First-principles data

## CsKTi2O12I2 (space group C2)
DFT-r2SCAN results
mixing enthalpy with respect to P312 CsTiO₆I and P312 KTiO₆I: 10.59 meV per atom